Simulation summary

SnO2(110) (rutile, fluorinated, 4.7 terminal F nm⁻² + 4.7 bridging F nm⁻²), surface O atom (bonded to 3 Sn; 2.0 Å below the surface's top heavy atom; one of 12 alike)
functional: r²SCAN+rVV10
shortest O–Sn bond length: 2.02 angstrom
longest O-Sn bond distance: 2.09 angstrom

AlN(10-10), with one F on each top Al and one H on each top N, after replacing 1.1 N per nm² by 3 F each, reaction N(surface) + 3 HF(g) → 3 F(surface) + NH3(g), surface unit cell of 0.93 nm²
functional: RPBE//r²SCAN+rVV10
remark: not checked against measurements; a rebuilt layer, which a real surface needn't reach
average reaction energy from zero to this coverage: -1.97 eV

isolated system of one neutral chromium atom and one neutral technetium atom, lowest state found, impact parameter b = 0, vs. Ecm
functional: scalar-relativistic MP2
remark: not checked against measurements; less sure, as one determinant describes the pair poorly; far from CCSD(T), as second order isn't enough
classical turning point at 1 eV: 1.710 angstrom
classical turning point at 3 eV: 1.355 angstrom

SiBr4(ads) → SiBr3(ads) + Br(ads) on Si-terminated C54-phase TiSi2(111)
functional: harmonic transition-state theory on r²SCAN+rVV10//rev-vdW-DF2
remark: the same calculation in rev-vdW-DF2 missed its lab check on barriers
log10 of the rate constant of the forward reaction in s⁻¹ at 200 °C: 7.5
log10 of the rate constant of the forward reaction in s⁻¹ at 300 °C: 8.4
log10 of the rate constant of the forward reaction in s⁻¹ at 400 °C: 9.1
300 °C reverse rate constant per site at unit coverages, log10(k/s⁻¹): -0.5
reactive sticking coefficient at 300 °C (log10): -4.3

gaseous Si(iPr)F3, name: trifluoro(isopropyl)silane
functional: r²SCAN-D4//ωB97X-D3(BJ)
remark: not checked against measurements; the ion is at best metastable
first VDE of the corresponding monoanion: 1.68 eV

amorphous In-Ga-Zn oxide (In:Ga:Zn = 4:2:3), In atom (with a share of the trapped electrons; neighbours O at 2.13, 2.13 and 2.26 Å; nearest metal In at 2.81 Å; 1.49 Å from the defect) at an O vacancy (charge 0; the missing O was bonded to 3 In; nearest metals In at 1.5 Å, In at 2.1 Å, In at 2.5 Å, Zn at 2.8 Å and Zn at 3.3 Å)
functional: r2SCAN meta-GGA
remark: not checked against measurements; a learned potential made the glass; with the core hole its sign may differ
In 1s XPS binding energy shift (initial-state approximation) referenced to the mean of all In sites in the defect-free film: 0.63 eV
initial-state ΔBE(In 1s) vs. the same atom without the defect: 0.23 eV

β-Si3N4(10-10) (clean starting surface, Cl(ads) surface density 9.1 nm⁻²), surface unit cell of 1.32 nm²
functional: r²SCAN+rVV10
remark: a rebuilt layer, which a real surface needn't reach
HOMO level of the slab's upper half relative to vacuum: -5.60 eV
LUMO level of the upper half of the slab relative to vacuum: -2.67 eV

m-hafnia, Co interstitial defect (Co(i)), charge +1, spin 1, about Ci symmetry, nucleus: Co with 4 O at 2.00 to 2.04 Å and 2 Hf at 2.48 Å, part of the defect and with the most spin
functional: PBEsol on HSE06 geometries
remark: transition-metal guests' couplings missed their lab check; the orbital term is left out, and may be large
isotropic hyperfine coupling constant of ⁵⁹Co: -50.3 MHz
⁵⁹Co anisotropic HFCC T (A∥ = a_iso + 2T): 46.4 MHz

surface reaction Ti(CH3)F3(ads) + H(ads) → TiF3(ads) + CH4(ads) on γ-TiAl(110), Al-terminated
functional: r²SCAN+rVV10//rev-vdW-DF2
remark: this method puts whole depositions too far uphill; the energy of spin polarization is rev-vdW-DF2's; the slab's lower magnetic state isn't used
reaction energy with each species adsorbed separately: 0.71 eV

Rh adatom on free-standing 1H-MoS2 monolayer with a θ = 21.8° 5-7 tilt GB featuring Mo-Mo bonds, adsorption site, 120-atom periodic sheet
functional: HSE06+rVV10 on r²SCAN+rVV10 geometries
remark: the cell has a second, opposite boundary; the spin state depends on the k-mesh
E_HOMO − E_vac (atom side): -5.77 eV
LUMO level, with the atom-side vacuum level as zero: -5.13 eV

an isolated pair of neutral Be and K atoms, lowest electronic state found, relative to the separate atoms
functional: scalar-relativistic CCSD(T)
remark: not checked against measurements
interatomic potential energy U(r) at r = 0.7 Å: 103.4 eV
interatomic potential energy U(r) at r = 0.8 Å: 69.64 eV
interatomic potential energy U(r) at r = 0.9 Å: 46.51 eV
interatomic potential energy U(r) at r = 1 Å: 31.21 eV
interatomic potential energy U(r) at r = 1.1 Å: 21.35 eV
interatomic potential energy U(r) at r = 1.2 Å: 15.06 eV

tungsten disilicide (WSi2) (No. 139), substitutional H (H_Si) in the off-centre configuration
functional: r²SCAN + defect scattering theory
remark: not checked against measurements; only the initial slope, as a whole at.% may add far less; may not be converged with the cell's size
average residual resistivity per at.% over crystal directions, dilute limit: 97.3 μΩ cm per at.%
specific residual resistivity along the a axis (dilute limit): 98.4 μΩ cm per at.%
residual resistivity increase per at.% of defects along [001], dilute limit: 95.1 μΩ cm per at.%

Sn(NMe2)4 adsorbed on Si(100)-(2×1), with one Cl on each dimer atom, associative (non-dissociative) adsorption at 0.85 nm⁻²
functional: r²SCAN+rVV10
remark: the gap nearly closes, so it's sensitive to the cell and method; at best metastable, as a reacted form is lower in r2SCAN+rVV10
Bader net charge on the adsorbed molecule or its fragments: 0.04 e
vacuum energy level shift on adsorption: -0.16 eV

low-density a-InGaZnO4 model with ρ = 5.53 g·cm⁻³, O atom (bonded to 1 Ga and 2 Zn; 3.09 Å from the defect) at interstitial H (charge -1; as H on metal; nearest metals Ga at 1.7 Å, Zn at 1.8 Å, Zn at 2.1 Å, Zn at 3.3 Å and Ga at 3.7 Å)
functional: LAK on r²SCAN geometries
remark: such values missed their lab check; a learned potential made the glass; usually not the lowest form at this charge; includes a lasting rearrangement of the glass
NQCC C_Q for ¹⁷O: 4.40 MHz

thermal ALD of MoSi2 on Si-terminated tetragonal MoSi2(112) from MoH2Cp2, then Si2Cl6, then H2, doses: 10 Pa for 2 s then 100 Pa for 10 s then 100 Pa for 10 s, with 5 s purges
functional: a mean-field microkinetic model on RPBE//rev-vdW-DF2 (worse than guessing on published processes)
remark: this model missed its lab check; growth from the precursor alone may be false; the model has no sink for the precursor's carbon, so any that stays limits growth; no growth of MoSi2; that may be false, as this functional puts deposition too far uphill
net Mo atom uptake per ALD cycle at 100 °C: 0.00 atoms/nm²
net Si atom uptake per ALD cycle at 100 °C: 0.00 atoms/nm²
net Mo atom uptake per ALD cycle at 200 °C: 0.00 atoms/nm²
net Si atom uptake per ALD cycle at 200 °C: 0.00 atoms/nm²
net Mo atom uptake per ALD cycle at 300 °C: 0.00 atoms/nm²
net Si atom uptake per ALD cycle at 300 °C: 0.00 atoms/nm²

lutetium adatom on the lutetium-terminated (100) face of C15-phase Al2Lu, ideal bulk truncation, energetically most favorable termination
functional: RPBE
remark: the same calculation in r2SCAN missed its lab check on pure metals' adatoms; its lowest form is Lu on Al's site plus Al adatom; this ideal face wouldn't be stable in equilibrium
migration barrier Em along the slower of two orthogonal in-plane axes: 1.20 eV
activation energy of diffusion, formation plus migration (along the slower of two perpendicular surface axes, stoichiometric crystal at 300 °C): 1.63 eV
migration barrier counted from the lowest metastable state on its path (along the slower of two perpendicular surface axes): 0.70 eV
hopping barrier in the faster of two perpendicular in-plane directions: 0.89 eV
activation energy of diffusion, formation plus migration (along the faster of two perpendicular surface axes, stoichiometric crystal at 300 °C): 1.32 eV
migration barrier counted from the lowest metastable state on its path (along the faster of two perpendicular surface axes): 0.39 eV

hydroxylated anatase TiO2(001) at a terminal OH coverage of 4.7 nm⁻², C atom (in C2F3O2; bonded to 3 F and C) of the adsorbed product of the step OH* + CF3COOH → O2CCF3* + H2O, adsorption density 0.78 nm⁻²
functional: r²SCAN ΔSCF on r²SCAN+rVV10 geometries
remark: its lab check passed, but had no case like this; the real surface's full reconstruction is left out; the product may have lower forms
EB(C 1s) (adsorbate-free surface E_vac = 0, calibrated to one experimental line): 297.60 eV

Rh2Al9 (No. 14), relaxed using the r2SCAN functional, a the shortest axis and c the longest
functional: HSE06 hybrid DFT
vF (Fermi-surface average): 6.96 ×10⁵ m/s

wurtzite gallium nitride, substitutional Sb impurity at the Ga site (Sb(Ga))
functional: DD-RSH-CAM
remark: a charge may not be stable
(2+/+) charge transition level above the VBM: 3.08 eV
(2+/+) charge transition level below the CBM: 0.55 eV
(+/0) charge transition level above the VBM: 3.17 eV
(+/0) charge transition level below the CBM: 0.46 eV

a-InGaZnO (In:Ga:Zn = 2:3:1), O atom (bonded to 2 In and 1 Ga; 3.24 Å from the defect) at an O vacancy holding one H (charge +1; as H on metal; the missing O was bonded to 2 In and 1 Ga; nearest metals Ga at 1.7 Å, In at 2.1 Å, In at 3.3 Å, In at 3.5 Å and Ga at 3.6 Å)
functional: HSE06 on r²SCAN geometries
remark: such values missed their lab check; a learned potential made the glass
NQCC C_Q for ¹⁷O: 4.71 MHz

single N-for-O substitution in an amorphous oxide with cation composition In:Ga:Zn = 3:1:2, nearest neighbors of the original O atom: Ga (1.85 Å), Zn (2.02 Å), Zn (2.05 Å), In (2.11 Å)
functional: HSE06 hybrid DFT
remark: a learned potential made the glass; not checked against measurements, and a related check on crystals missed; a single hole may be bound too weakly; one site in one model; includes a lasting rearrangement of the glass
effective correlation energy U_eff: -0.62 eV

LuPd2Ge (No. 62), structure relaxed with r2SCAN, axes chosen so that a > b > c
functional: r²SCAN with spin–orbit coupling
ballistic conductance per unit area across the (111) plane: 0.221 ×10¹⁵ S/m²

wurtzite AlN alloyed with Sr and Si at 8.33% and 8.33% of the cation sites, respectively, fully relaxed, single Al40Sr4Si4N48 SQS
functional: HSE06 hybrid DFT
static dielectric tensor component ε11 = ε22 at constant strain (3 ∥ c): 8.66
clamped static relative permittivity along the c axis: 10.77

gas-phase reaction SiCl2(NH2)2 → SiCl2(NH2) + NH2
functional: CCSD(T)//PBE0-D3(BJ)
remark: not checked against measurements
reaction enthalpy for bond cleavage at 298 K: 466.3 kJ/mol

single N-for-O substitution in amorphous-phase Ga2O3, at an O site with original Ga–O bond lengths of 1.86, 1.86 and 1.91 Å
functional: HSE06 (relaxed in HSE06)
remark: a learned potential made the glass; not checked against measurements, and a related check on crystals missed; one site in one model; includes a lasting rearrangement of the glass
(+/0) charge transition level below the CBM: 0.56 eV
(+/−) charge transition level above the VBM: 2.50 eV
(+/0) charge transition level above the VBM: 3.14 eV

bixbyite In2O3 (Ia-3), Ge on In's site next to interstitial F, charge 0, on the In site with 6 O at 2.18 Å, atom: F with 4 In at 2.17 to 2.68 Å and 6 O at 2.43 to 2.71 Å, part of the defect
functional: PBEsol ΔSCF on r²SCAN geometries
remark: such values missed their lab check, which had only other elements
F 1s binding energy minus that of fluorine substituting for oxygen in charge state +1: -1.55 eV

single Ta atom adsorbed on the pristine β-Mo2N(001) surface, no reaction with the surface
functional: DFT (PBEsol)
remark: the same calculation in r2SCAN+rVV10 missed its lab check
E_bind vs. free atom (> 0 if bound): 7.07 eV

bare Ru(0001), C atom (bonded to 3 H and Al, and to Ru of the surface; C-Al 2.01 Å, C-surface Ru 2.54 Å; one of 2 alike) of intact adsorbed AlMe3, coverage 0.99 per nm²
functional: r²SCAN+rVV10
remark: at best metastable, as a reacted form is lower
shortest C–H bond length: 1.09 angstrom
longest C-H bond distance: 1.11 angstrom
height relative to the topmost heavy atom of the surface before adsorption: 2.6 angstrom

the gas-phase dissociative ionization e⁻ + Zn(SiMe3)2 → Zn(SiMe3)⁺ + SiMe3 + 2 e⁻
functional: r²SCAN-D4//ωB97X-D3(BJ)
remark: not checked against measurements
thermodynamic threshold energy at 0 K: 8.57 eV

polar orthorhombic (Pca21) HfO2 with Ba on 3.12% of the cation sites and compensating vacancies on 1.56% of the O sites, (001) film at +1% biaxial strain, one quasi-random Hf31BaO63 cell, single domain, axis 1 the long one and 3 along the polarization as counted from fluorite
functional: r²SCAN+rVV10
remark: not checked against measurements
elastic modulus C11: 334 GPa
elastic modulus C22: 369 GPa
elastic modulus C33: 365 GPa
elastic modulus C23: 114 GPa
elastic modulus C13: 93 GPa
elastic modulus C12: 113 GPa

Ge in place of one N atom 0.8 Å below the N-terminated ε-TaN(10-11) surface, Ge relaxes off the site
functional: r²SCAN+rVV10 on rescaled rev-vdW-DF2 geometries
remark: the same calculation in rev-vdW-DF2 missed its lab check on pure metals
substitution energy (Ge taken from solid Ge, N returned to gaseous NH3 minus 3/2 H2): 1.58 eV
energy of segregation from the corresponding site 4.8 Å deep to this site (negative if favorable): -4.97 eV

CH3N(C)CH2CHNC adsorbed on CoAl(110) exposing both Al and Co atoms
functional: rev-vdW-DF2
net adsorbate charge (Bader partitioning of the electron density): -1.27 e
adsorption-induced work function change at a coverage of one adsorbate per 0.91 nm²: -1.21 eV
ω_max of the adsorbate (harmonic): 3049 cm⁻¹